Calculated properties

Compound	Symmetry	Functional	E_f [eV atom⁻¹]
Cd1 Hg1 Se3 Zn1	P3m1, no. 156	PBE	-0.5